Calculations on a neutral Cu vacancy defect in Ag5Cu2 (C2/m) (35-atom simulation cell) with PBEsol yield a density of states N(E) averaged over approximately EF ± 0.4 eV of 0.286 states/eV per atom.

Calculations on Nb replacing Hf in HfTa5N6 (P-3m1) (on 1 of 4 sublattice sites) with HSE06 yield a density of states N(E) averaged over approximately EF ± 0.4 eV of 0.203 states/eV per atom.

Calculations on Fe7Co (Pmmm) with r2SCAN yield a density of states N(E) averaged over approximately EF ± 0.4 eV of 0.600 states/eV per atom, a near-EF spin polarization of -39.57 % and a maximum site-projected spin moment of 2.742 μB.

With r2SCAN, we obtain for a neutral Al vacancy defect (next to 5 Al, 4 Cu and 2 Ru) in RuCu4Al5 (Cm) (30-atom simulation cell) a density of states N(E) averaged over approximately EF ± 0.4 eV of 0.336 states/eV per atom.